M-phase (P21/c) HfO₂ (101) film with 8 layers of metal ions and vacuum on both sides, 41 Å² surface cell, 3 H₂O added to each of the top and bottom faces | LDA on r2SCAN+rVV10 geometries (remark: the same calculation in r2SCAN+rVV10 missed its lab check) | surface energy σ (mean of both faces, relative to the crystal and free H2O at 0 K) -0.2 J m-2 | adsorption energy per H₂O relative to the bare film (negative if favorable) -1.906 eV
a free-standing (011) film of 8 cation layers cut from non-polar orthorhombic (Pbcn) Hf0.5Zr0.5O2, indexed on a 4.9 × 5.7 × 5.2 Å cell, Hf and Zr in alternate planes, with 3 H2O taken up on each face per 38 Å² cell | one-shot HSE06 on r2SCAN+rVV10 orbitals and geometries (remark: the same calculation in r2SCAN+rVV10 missed its lab check) | surface energy σ (mean of both faces, relative to the crystal and free H2O at 0 K) 0.0 J m-2 | adsorption energy per H₂O relative to the bare film (negative if favorable) -1.313 eV
cubic Pt (space group Fm3̄m), (331) surface, stepped surface with (111) terraces, unreconstructed | r2SCAN+rVV10 on rescaled PBEsol geometries (remark: not checked against measurements) | surface energy σ 2.3 J m-2; vs experimental value: Pt (Fm-3m): mean surface energy 2.28 J/m² (polycrystal)
CoSi₂, (597) surface, CaF2 type, unreconstructed, vicinal of (111), intact Si-Co-Si terrace layer, lowest-energy edge (PBEsol, midpoint μ), min. CN = 5 at Si, ΔN_Si = +1 per period vs. bulk + terraces | LDA on rescaled PBEsol geometries (remark: not checked against measurements) | surface energy σ (chemical potentials midway between the pure elements' limits) 2.0 J m-2
isolated slab of 6 cation layers cleaved from bulk Fm-3m fluorite CeO₂ parallel to (111), clean surface, 1×2 supercell | PBEsol on r2SCAN+rVV10 geometries (remark: not checked against measurements) | surface energy σ (mean of both faces) 0.8 J m-2 | energy relative to bulk cubic fluorite (Fm-3m) 219.2 meV per cation | magnitude of the vacuum-level offset between the two faces 0.00 eV
cubic Ir (space group Fm3̄m), (5 5 1̄) free surface, stepped surface with (110) terraces, unreconstructed | r2SCAN+rVV10 on rescaled PBEsol geometries (remark: not checked against measurements) | surface energy σ 3.4 J m-2
Rh (space group Fm-3m), (5 3 -1) surface, unreconstructed, vicinal to (110) | GGA-PBEsol (remark: not checked against measurements) | surface energy σ 3.0 J m-2
a free-standing (110) film of 4 cation layers cut from rutile (P42/mnm) SnO2, 2×1 cell, with 2 NH3 taken up on each face per 43 Å² cell | LDA on r2SCAN+rVV10 geometries (remark: not checked against measurements) | surface energy σ (mean of both faces, relative to the crystal and free NH3 at 0 K) -0.1 J m-2 | ΔE vs. bulk rutile (P42/mnm) + free NH₃ at 0 K -49.0 meV per cation | adsorption energy per NH₃ relative to the bare film (negative if favorable) -2.002 eV